{"formula": "amorphous gallium zinc oxide with an atomic Ga:Zn ratio of 2:1", "case": "Ga atom (neighbours O at 1.82, 1.86 and 1.86 Å; H at 1.68 Å; nearest metal Zn at 2.91 Å; 1.68 Å from the defect) at an O vacancy holding one H (charge -1; as H on metal; the missing O was bonded to 3 Ga; nearest metals Ga at 1.9 Å, Ga at 1.9 Å, Ga at 2.3 Å, Zn at 3.2 Å and Ga at 3.3 Å)", "xc": "HSE06 ΔSCF on r²SCAN geometries", "remark": "not checked against measurements; a learned potential made the glass; metals trap two of the electrons, and in HSE06 such forms are almost never as stable as charge +1; without the cell's charged background, about 0.2 eV higher per unit of positive charge", "ΔE_B(Ga 2p) with respect to the pristine-film Ga average [eV]": -0.15}
{"formula": "N_O point defect close to the interface of amorphous HfO2 on amorphous InGa3Zn2O8", "case": "6.4 Å deep in a-InGa3Zn2O8, measured from interface 1", "xc": "TASK", "remark": "one site in one model; shallow levels aren't counted", "stable charge state q at E_F = E_V (amorphous InGa3Zn2O8) [e]": 1, "stable charge state with the Fermi level at the conduction band minimum of a-InGa3Zn2O8 [e]": -1}
{"formula": "HfCl4/C54-TiSi2(001), clean surface", "case": "molecular adsorbate, areal density 0.64 nm⁻²", "xc": "optB88-vdW", "remark": "not checked against measurements; partly dissociated, with a bond stretched by over 18%; the thin slab distorts; the surface is metastable, as it has a lower form", "adsorption energy (negative if bound) [eV]": -3.37}
{"formula": "NiCp2 adsorbed on amorphous HfO2 with 6.7 OH per nm²", "case": "coverage 0.84 per nm², intact", "xc": "ωB97M-V//r²SCAN+rVV10", "remark": "not checked against measurements; one small patch, and a learned potential made the glass", "adsorption energy (negative if bound) [eV]": -1.11}